Simulation summary

As$_{2}$S$_{5}$ [C2/c]; r²SCAN+rVV10; 4s-projected electron count per As site in the occupied bands: 1.8; occupied As 4s band center relative to the valence band maximum: -10.29 eV; 4p-projected electron count per As site in the occupied bands: 2.7; 3p-projected electron count per S site in the occupied bands: 4.3; occupied S 3p band center relative to the valence band maximum: -3.15 eV
MgHf$_{5}$Ir$_{6}$ [Immm]; r2SCAN; colour parameter L*: 74; CIELAB a*: 5; color parameter b*: 3; chroma in the CIE L*a*b* colour space: 5
YIrO$_{5}$ [C2/c]; HSE06; calculated E$_{g}$: 0.71 eV
HfZrRhPd [F-43m]; r2SCAN; spectral position of the reflectivity minimum: 460 nm; reflectance at the dip: 24 %
TlLa5Te4 [I4/m]; r²SCAN+rVV10; absorptive part of the interband relative permittivity at 3 eV: 4.3; absorptive part of the interband relative permittivity at 5 eV: 7.5
NaLi$_{2}$Ru$_{6}$O$_{12}$ [P$\bar{6}$], 99Ru Mössbauer spectroscopy; r2SCAN; average Mössbauer isomer shift (IS) referenced to ruthenium metal: -0.43 mm/s
La$_{6}$As$_{2}$PSe$_{3}$ [C2/m]; r²SCAN+rVV10 (remark: metallic, and in good metals electrons carry most of the heat); ratio of bulk to shear moduli (K/G): 1.77; v$_{l}$: 4.64 km s⁻¹; transverse elastic wave velocity v$_{t}$: 2.63 km s⁻¹; v$_{m}$: 2.93 km s⁻¹; Debye characteristic temperature: 285 K; minimum lattice thermal conductivity: 0.59 W/m·K
SrLa$_{2}$Au [P4mm]; r2SCAN; colour parameter L*: 83; CIELAB a*: -1; color parameter b*: 5; chroma in the CIE L*a*b* colour space: 5